{"compound": "Sr2HfS4", "space_group": "I4/mmm", "system": "on the lattice of Ba2HfS4", "method": "r2SCAN", "median optical excitation energy [eV]": 5.226}
{"compound": "ScRbO2", "space_group": "R-3m", "method": "r2SCAN", "median optical excitation energy [eV]": 8.786}
{"compound": "tin(IV) selenide", "space_group": "Fd-3m", "method": "rVV10", "median optical excitation energy [eV]": 3.384, "energy difference ΔE with respect to the octahedral 1T phase [meV per atom]": 14.31}
{"compound": "Na₂RbOCl", "space_group": "P4/mbm", "method": "HSE06", "median optical excitation energy [eV]": 9.930}
{"compound": "rubidium iodate", "space_group": "Pmn2₁", "method": "r2SCAN", "median optical excitation energy [eV]": 7.928}
{"compound": "Sn₂MgS₂Se", "space_group": "I4/mmm", "method": "PBE0", "median optical excitation energy [eV]": 4.367}
{"compound": "sodium peroxide", "space_group": "P4₂/mnm", "method": "r2SCAN", "median optical excitation energy [eV]": 8.773}
{"compound": "K2Na2SSe", "space_group": "P4mm", "method": "r2SCAN", "median optical excitation energy [eV]": 6.343}
{"compound": "Mg5CdO6", "space_group": "P-6m2", "system": "on the lattice of Mg5ZnO6", "method": "mBJ", "median optical excitation energy [eV]": 13.37}
{"compound": "α-NaAlO2", "space_group": "R-3m", "method": "GAM", "median optical excitation energy [eV]": 11.84}
{"compound": "YSeCl", "space_group": "F-43m", "system": "in the LaSeCl lattice", "method": "r2SCAN", "median optical excitation energy [eV]": 5.489}
{"compound": "LaSeCl", "space_group": "F-43m", "method": "PBEsol", "median optical excitation energy [eV]": 5.619, "Poisson's ratio (Voigt–Reuss–Hill average)": 0.349, "longitudinal sound speed in the polycrystalline material [km s⁻¹]": 4.101, "aggregate shear-wave velocity VS [km s⁻¹]": 1.975, "Debye temperature derived from elastic moduli [K]": 218.4}
{"compound": "potassium peroxide", "space_group": "P4₂/mnm", "method": "mTASK", "median optical excitation energy [eV]": 15.98}
{"compound": "NaCuAl2O4", "space_group": "R-3m", "system": "2 + 2 superlattice", "method": "PBEsol", "median optical excitation energy [eV]": 9.288}
{"compound": "SrLiP", "space_group": "P6₃/mmc", "system": "in the LiSrAs lattice", "method": "HSE06+BSE", "median optical excitation energy [eV]": 3.539}
{"compound": "KNaRb2Se2", "space_group": "P4mm", "method": "HSE06+BSE", "median optical excitation energy [eV]": 4.072}